Computed values

| crystal | system | method | remark | result |
|---|---|---|---|---|
| clean (100)-oriented TiN surface | reaction C2H5* → C2H4 + H* at a full inhibitor layer of iodoethane (bound by EtI → C2H5* + I*; 1.7 per nm²), 1.78 nm² supercell | optB88-vdW//r2SCAN+rVV10 | r2SCAN+rVV10 missed its lab check on layers' densities and losses | activation energy 1.20 eV; reaction energy with products adsorbed 0.84 eV; reaction energy ΔE, products fully separated 1.63 eV; E_des of the gaseous product 0.79 eV |
| methylated amorphous SiO2 (a model of SiOCH), with 2.8 Si-CH3 and 1.4 OH per nm², carrying the product of Mo(CO)6 → Mo(CO)5* + CO | reaction Mo(CO)5* + H2 → Mo(CO)4(H2)* + CO, 1.45 nm² cell | ωB97M-V//r2SCAN+rVV10 | not checked against measurements; one patch of a glass that a learned potential made; the ligand could probably leave far faster unaided; the slab may have a lower form | ΔE‡ (from the adsorbed state) 1.27 eV; ΔE‡ relative to the separated reactants 1.16 eV |
| amorphous InGaZnO4 with 6.9×10¹⁴ OH/cm² | reaction O-H* + Ru(PhEt)(Et-chd) → O-Ru(PhEt)(Et-chd·H)* (Ru(PhEt)(Et-chd) = (1-ethyl-1,4-cyclohexadiene)(ethylbenzene)ruthenium), 1.16 nm² supercell | r2SCAN+rVV10 | this method missed its lab check on barriers; a lower path may exist; crowded by its periodic images; one patch of a glass that a learned potential made; the slab has a lower form | ΔE‡ (from the adsorbed state) 1.11 eV; ΔE‡ relative to the separated reactants -0.15 eV |
| wurtzite CoO(0001) with 5.7 bridging OH per nm² (a model of cobalt's native oxide) | reaction C3H9Si* + H2O → C3H10OSi + H* at a full inhibitor layer of (dimethylamino)trimethylsilane (bound by SiMe3(NMe2) + H* → SiC3H9* + C2H7N; 2.8 per nm²), 1.40 nm² cell | rev-vdW-DF2//r2SCAN+rVV10 | r2SCAN+rVV10 missed its lab check on layers' densities and losses; a higher saddle may lie on the way; a lower path may exist; includes a rearrangement of the surface; the saddle covers only part of the step; this method nearly closes the oxide's gap | ΔE‡ (from the adsorbed state) 1.21 eV |
| Cu2O(100) with 5.6 μ-OH/nm² (a copper native-oxide model) bearing the O-MoO2Br* product of O-H* + MoO2Br2 → O-MoO2Br* + HBr | reaction MoO2Br* + H2 → MoHOBr(OH)*, 1.43 nm² supercell | rev-vdW-DF2//r2SCAN+rVV10 | not checked against measurements; a lower path may exist; the path was followed in a higher electronic state | ΔE‡ (from the adsorbed state) 1.52 eV; ΔE‡ relative to the separated reactants 1.41 eV |
| Si0.5Ge0.5(100)-(2×1), with one H on each dimer atom | reaction MoO2Cl2 → MoO2Cl2* (in which the surface's Ge-Si bond parts), 1.22 nm² cell | rev-vdW-DF2//r2SCAN+rVV10 | r2SCAN+rVV10 missed its lab check on barriers; a spin crossing wasn't calculated; one random arrangement of the alloy | ΔE‡ (from the adsorbed state) 0.88 eV; ΔE‡ relative to the separated reactants 0.50 eV |
| bare W(110) slab | reaction MoO2Cl2 → MoO2Cl2* (between the inhibitors) at a full inhibitor layer of butanethiol (bound by BuSH → C4H9S* + ½ H2; 6.1 per nm²), less one molecule per cell,, 1.48 nm² supercell | rev-vdW-DF2//r2SCAN+rVV10 | not checked against measurements; the adsorbed precursor is ionized, so this holds only at about one per cell; the inhibitors move aside, over an unknown barrier; the reference layer relaxed to a lower form; the top may be a constrained point on the way into the layer | ΔE‡ (from the adsorbed state) 0.32 eV |
| amorphous Al2O3 with 7.2×10¹⁴ OH/cm² | reaction O-H* + Hf(OiPr)4 → O-Hf(OiPr)3* + iPrOH (Hf(OiPr)4 = tetraisopropoxohafnium), 2.22 nm² supercell | ωB97M-V//r2SCAN+rVV10 | r2SCAN+rVV10 missed its lab check on barriers; a lower path may exist; includes a surface proton's move; one patch of a glass that a learned potential made; the slab has a lower form | ΔE‡ (from the adsorbed state) 0.62 eV |